[PBEsol] TiGeO4 (Cmmm): theoretical E_g^dir = 1.211 eV
[HSE06] InGaAl4N5As (Cm): enthalpy of formation = -0.8 eV atom⁻¹
[rVV10] Bi3SbSe2Te4 (R3m), -0.75% uniaxial strain parallel to [1-100]: volume = 33 A^3/atom
[HSE06] TiAgAu (I4mm): C44 = 58.15 GPa, maximum site-projected spin moment = 0.817 μB
[r2SCAN+rVV10] ordered In0.2Ga0.8Sb (I-4): electron band mass = 0.02 mₑ
[PBEsol] Y3N2 (R-3m): product of resistivity and electron mean free path along the c direction = 74.30 10⁻¹⁶ Ω m²
[PBEsol] Ba2SnS3 (C2/c): volume = 29 A^3/atom
[PBEsol] Ti2NbMoSi4 (Pmm2): theoretical band gap = 0.0 eV
[AM05] δ-AuSn (P63/mmc): (ρλ)_ab = 10.42 10⁻¹⁶ Ω m², product of resistivity and electron mean free path along the c direction = 11.98 10⁻¹⁶ Ω m²
[r2SCAN+SOC] Lu4S (R-3m): enthalpy of formation = -0.8 eV atom⁻¹
[r2SCAN] BaMgAgGe2 (I-4m2): enthalpy of formation = -0.5 eV atom⁻¹
[r2SCAN] LaWF6 (Fm-3m), on the lattice of ScWF6: theoretical band gap = 0.0 eV